compound  symmetry  system  method  remark  result
Na2ScAsS4  #10  -  HSE  -  transverse speed of sound in a polycrystal 3.461 km/s; elastic Debye temperature 419.8 K
Ta2CN  #156  -  DFT-LDA  -  density of states within about 0.2 eV of the Fermi level 0.599 states/eV per atom; mean Fermi velocity 3.443 10⁵ m/s
Y3Fe2Hg  #123  -  HSE  not the ground state; doubtful; without LO-TO splitting  highest zone-center phonon frequency 177 cm-1
Y2Pt3PdAl2  P3m1  -  GGA-PBEsol  -  lowest optical phonon at the zone centre (negative if imaginary) 67.46 cm⁻¹; resistivity from phonons at 300 K (in the basal plane) 15.72 μΩ cm; resistivity from phonons at 300 K (along c) 28.01 μΩ cm; electron-phonon coupling constant λ 0.326; electrons' mean free path at 300 K 8.550 nm
CaMo2O4  #141  under uniaxial strain of +2.4% in the [100] direction  PBEsol+DMFT  -  computed band gap 0.0 eV
Au2Hg2Sc2TeS5  #1  -  HSE  -  volume 27 Å³/atom
RbNaLiSb  #160  -  r²SCAN  -  volume 36 Å³/atom
AsSI  #12  -  vdW-DF3-opt2  without LO-TO splitting  highest zone-center phonon frequency 346 cm-1